formula & symmetry & system & theory & remark & result \\
\hline
tetragonal Ti2CoCuSn2 & P-4m2 & temperature: 300 & r2SCAN & - & lattice thermal conductivity along c at 300 K by the Boltzmann equation in r2SCAN 10.21 W/(m K) \\
monoclinic SnGeTe2 & Cm & temperature: 900, bands: hse06, carriers: electrons, doping: 19 & r2SCAN's bands fitted to HSE06's (with spin-orbit coupling) & - & band gap of the bands used, in HSE06 with spin-orbit coupling 0.58 eV \\
tetragonal AgGaSi2As4 & I-4 & - & r2SCAN with the gap of HSE06, with independent particles & - & film's extinction coefficient k at 365 nm 1.88; film's refractive index n at 365 nm 3.71 \\
orthorhombic LiAlSi3As4 & Pmc2_1 & - & r2SCAN+rVV10 & - & volume 22.1 Å³ per atom \\
tetragonal MgCdSn2P4 & I-4 & - & Boltzmann equation in r2SCAN+rVV10 & - & share of the lattice thermal conductivity that is tunnelling between modes at 300 K by the Boltzmann equation in r2SCAN 0.34 %; ratio of the best direction's lattice thermal conductivity to the worst's at 300 K by the Boltzmann equation in r2SCAN 1.00; lattice thermal conductivity in its worst direction at 300 K by the Boltzmann equation in r2SCAN 14.57 W/(m K); mean width of the phonons, as a share of their frequency, at 300 K by the Boltzmann equation in r2SCAN 0.59 %; mean lattice thermal conductivity in r2SCAN with dispersion forces at 300 K 14.6 W/(m K) \\
trigonal GdSiBO5 & P3_1 & - & r2SCAN & without scattering by spins & lattice thermal conductivity along a at 300 K by the Boltzmann equation in r2SCAN 3.13 W/(m K); lattice thermal conductivity along b at 300 K by the Boltzmann equation in r2SCAN 3.13 W/(m K); lattice thermal conductivity along c at 300 K by the Boltzmann equation in r2SCAN 5.12 W/(m K); mean lattice thermal conductivity with one isotope of each element at 300 K by the Boltzmann equation in r2SCAN 3.82 W/(m K); lattice thermal conductivity in its best direction at 300 K by the Boltzmann equation in r2SCAN 5.12 W/(m K) \\
Ta3V3C & Fd-3m & - & PBEsol & - & density 12.03 g/cm³; energy above competing phases 22 meV/atom; states at Fermi level 0.89 per eV per atom \\
PbLaY3Ge3O13 & P63 & (10-12) surface & r2SCAN & may be polar & surface energy 1.06 J/m² \\